MgTi (space group #67) by r²SCAN -> ρλ along the worst axis 46.4 ×10⁻¹⁶ Ω m²
V4Ru5Ir (space group #12) by r²SCAN -> ρλ along the worst axis 26.4 ×10⁻¹⁶ Ω m²